Calculated properties

crystal & system & method & remark & result \\
\hline
low-density amorphous InGaZnO$_4$ (5.53 g/cm³) & O atom (bonded to 3 In; 2.94 Å from the defect) at an O vacancy holding one H (charge -1; as H on metal; the missing O was bonded to 3 In and 1 Ga; nearest metals Zn at 1.4 Å, In at 1.8 Å, In at 2.3 Å, Ga at 3.0 Å and Ga at 3.5 Å) & LAK on r2SCAN geometries & such values missed their lab check; a learned potential made the glass; metals trap two of the electrons, and in HSE06 such forms are almost never as stable as charge +1; includes a lasting rearrangement of the glass & ¹⁷O QCC (C_Q) 4.75 MHz \\
amorphous In-Ga-Zn oxide (In:Ga:Zn = 4:2:3) & O atom (bonded to 1 In and 2 Ga at 1.82 to 2.20 Å), defect-free, quenched sample 3 & HSE06 on r2SCAN geometries & such values missed their lab check; a learned potential made the glass & ¹⁷O QCC (C_Q) 5.32 MHz \\
Ga-Zn-O in the amorphous phase (Ga:Zn at. ratio 1:1) & O atom (bonded to 2 Ga and 1 Zn at 1.83 to 1.98 Å), defect-free quenched configuration #2 & r2SCAN meta-GGA & such values missed their lab check; a learned potential made the glass & ¹⁷O QCC (C_Q) 3.93 MHz; quadrupolar asymmetry parameter η$_Q$ 0.52 \\
amorphous In-Ga-Zn oxide (In:Ga:Zn = 1:1:4) & O atom (bonded to 1 In and 3 Zn at 1.97 to 2.19 Å) (the lower in coupling of 2 such), defect-free, quenched sample 2 & r2SCAN with semicore states & such values missed their lab check; a learned potential made the glass & ¹⁷O QCC (C_Q) -2.69 MHz \\
non-crystalline In–Ga–Zn oxide with [In]:[Ga]:[Zn] = 10:1:1 & O atom (bonded to 3 In; 3.66 Å from the defect) at interstitial H (charge -1; as a hydroxyl; nearest metals In at 2.5 Å, In at 2.6 Å, In at 2.8 Å, In at 2.8 Å and Zn at 3.4 Å) & HSE06 on r2SCAN geometries & such values missed their lab check; a learned potential made the glass; it may ionize in a larger cell; metals trap two of the electrons, and in HSE06 such forms are almost never as stable as charge +1 & ¹⁷O QCC (C_Q) 5.02 MHz \\
non-crystalline In–Ga–Zn oxide with [In]:[Ga]:[Zn] = 2:1:1 & O atom (bonded to 2 In, 1 Ga and 1 Zn; 3.01 Å from the defect) at interstitial H (charge +1; as a hydroxyl; nearest metals In at 2.5 Å, Ga at 2.7 Å, In at 2.7 Å, In at 2.8 Å and In at 3.1 Å) & HSE06 on r2SCAN geometries & such values missed their lab check; a learned potential made the glass & ¹⁷O QCC (C_Q) -3.90 MHz \\
amorphous In-Ga-Zn oxide (In:Ga:Zn = 3:1:2) & O atom (bonded to 2 In and 1 Ga; 3.05 Å from the defect) at interstitial H (charge -1; as a hydroxyl; nearest metals Ga at 2.4 Å, In at 2.6 Å, In at 2.7 Å, Zn at 3.3 Å and In at 3.6 Å) & LAK on r2SCAN geometries & such values missed their lab check; a learned potential made the glass; it may ionize in a larger cell; metals trap two of the electrons, and in HSE06 such forms are almost never as stable as charge +1 & ¹⁷O QCC (C_Q) 4.21 MHz \\
non-crystalline In–Ga–Zn oxide with [In]:[Ga]:[Zn] = 1:1:2 & O atom (bonded to 1 In and 2 Zn; 2.76 Å from the defect) at interstitial H (charge +1; as a hydroxyl; nearest metals Zn at 2.3 Å, Zn at 2.6 Å, Zn at 2.6 Å, In at 2.7 Å and In at 2.8 Å) & r2SCAN meta-GGA & such values missed their lab check; a learned potential made the glass & ¹⁷O QCC (C_Q) 5.48 MHz; quadrupolar asymmetry parameter η$_Q$ 0.54 \\
amorphous In-Ga-Zn oxide (In:Ga:Zn = 5:1:6) & O atom (bonded to 1 Ga and 3 Zn; 3.06 Å from the defect) at interstitial H (charge -1; as H on metal; nearest metals Ga at 1.6 Å, Ga at 2.4 Å, Zn at 2.4 Å, Zn at 2.9 Å and In at 3.2 Å) & r2SCAN meta-GGA & such values missed their lab check; a learned potential made the glass; usually not the lowest form at this charge & ¹⁷O QCC (C_Q) -2.30 MHz; quadrupolar asymmetry parameter η$_Q$ 0.62 \\